Simulation summary

Compound  Method  Remark  ΔE_diss(0 K) [eV]
cleavage of the SnF(OH)–F bond in gas-phase SnF2(OH)  ωB97M-V//ωB97X-D3(BJ)  not checked against measurements  2.68
gas-phase dissociation ZnH(OSiMe3) → ZnH + OSiMe3  ωB97M-V//ωB97X-D3(BJ)  not checked against measurements  4.57